Computed values

Formula; Symmetry; System; Theory; min. optical phonon freq. at Γ (imag. as negative) [cm-1]
AgCrTe4Zr; P2/m, No. 10; -; SevenNet-l3i5 (machine-learned potential); 25.17
InN; -; (0001) in-plane biaxial strain of -1.5%; PBEsol; 80.44
AlGaIn2Sb4; R3m, No. 160; -; MACE-MPA-0 (machine-learned potential); 30.71
GaInP2; P3m1, No. 156; -; PET-OMat-S+D3(BJ) (machine-learned potential); 42.92
CO2Sn2; -; 2D form; r²SCAN; 112.5
FeSeTe; Pmn21, No. 31; ε = +1.5% along [010], all other strain components zero; PET-OMat-S (machine-learned potential); 113.8
AsGa2P; P3m1, No. 156; -; PBEsol; 63.70
LaO6Ru2Sc; R3, No. 146; -; MACE-MPA-0 (machine-learned potential); 100.2
AgAlAs2P2; C2, No. 5; -; PBEsol; 41.30
Au2Li; P-3m1, No. 164; -; PET-OMat-S (machine-learned potential); 31.55
CdO2Sn; P4mm, No. 99; under 2 GPa pressure; r2SCAN+D3(BJ); 115.3
Al2NP; P3m1, No. 156; (10-10) in-plane biaxial strain of -0.75%; PBE; 144.5